{"compound": "clean GaN (10-10)", "system": "reaction NH3(g) → NH2* + H* (dissociative adsorption; NH2 goes to the Ga atom and H to the N atom) at two bonded surface atoms (bare Ga and bare N), 1.32 nm² cell", "method": "RPBE//r2SCAN+rVV10", "remark": "r2SCAN+rVV10 missed its lab check on barriers; a state may be no true minimum", "reverse barrier height E_b,rev [eV]": 1.13}
{"compound": "amorphous Ga-Zn oxide (Ga:Zn = 1:1)", "system": "O atom (bonded to 2 Ga and 2 Zn; 2.72 Å from the defect) at an O vacancy holding one H (charge +1; as H on metal; the missing O was bonded to 3 Ga; nearest metals Ga at 1.7 Å, Ga at 2.0 Å, Ga at 2.7 Å, Zn at 3.2 Å and Zn at 3.2 Å)", "method": "LAK on r2SCAN geometries", "remark": "such values missed their lab check; a learned potential made the glass", "¹⁷O quadrupole coupling constant (C_Q) [MHz]": 1.94}
{"compound": "the gas-phase dissociative ionization e⁻ + SiF(OEt) → Si(OEt)⁺ + F + 2 e⁻", "method": "CCSD(T)//ωB97X-D3(BJ)", "remark": "not checked against measurements", "thermochemical threshold at 0 K [eV]": 12.60}
{"compound": "C-type yttrium sesquioxide", "system": "Ti_Y center, on the 8a site with 6 O neighbours at a mean 2.28 Å, in the growth that favours it most, with chemical potentials relative to the elements of -0.66 eV for Ti and -2.23 eV for Y", "method": "r2SCAN with HSE06 band edges", "remark": "not checked against measurements", "E_f(q = +1, E_F = E_VBM) [eV]": -3.11, "E_f(q = 0, E_F = E_VBM) [eV]": 0.87, "E_f(q = -1, E_F = E_VBM) [eV]": 6.13, "E_form (E_F at midgap) [eV]": -0.29}
{"compound": "titanium(III) nitride (TiN)", "space_group": "Fm-3m, #225", "system": "argon trapped by the nitrogen vacancy, Ar next to 6 Ti and 12 N", "method": "r2SCAN", "remark": "rough, from a coarse k-mesh", "relaxation volume [Å3]": 14.9}
{"compound": "thermal ALD of NiSi2 on Si-terminated NiSi2(111) from Ni(CH2CHCH2)Cp, then Si2Cl6, then H2", "system": "doses: 10 Pa for 2 s then 100 Pa for 10 s then 100 Pa for 10 s, with 5 s purges", "method": "a mean-field microkinetic model on r2SCAN+rVV10//rev-vdW-DF2 (worse than guessing on published processes)", "remark": "this model missed its lab check; growth from the precursor alone may be false; the model has no sink for the precursor's carbon, so any that stays limits growth; saturation is unsure, as dense layers rebuild the surface; self-limited growth, off the film's composition, with solid C favoured; not yet steady", "net per-cycle Ni growth at 300 °C [atoms/nm²]": 0.27, "net per-cycle Si growth at 300 °C [atoms/nm²]": 0.00, "net per-cycle Ni growth at 400 °C [atoms/nm²]": 0.52, "net per-cycle Si growth at 400 °C [atoms/nm²]": 0.037}
{"compound": "OH adsorbed on monolayer MoS2 (freestanding)", "system": "coverage 0.72 per nm², intact", "method": "r2SCAN+rVV10", "net Bader charge of the adsorbate [e]": -0.36, "adsorption-induced change in vacuum level, ΔE_vac [eV]": -0.12, "absolute value of the Hirshfeld magnetic moment on the adsorbate [μ_B]": 0.31}
{"compound": "reaction Ru(tmm)(CO)3* → Ru(CH2C(CH)CH2)(CO)3* + H* on Ru(0001)", "system": "tmm: trimethylenemethane", "method": "harmonic transition-state theory on RPBE//rev-vdW-DF2", "log10(k_f/s⁻¹) at 200 °C": 7.6, "log10(k_f/s⁻¹) at 300 °C": 8.5, "log10(k_f/s⁻¹) at 400 °C": 9.2, "reactive sticking coefficient at 300 °C (log10)": -0.3}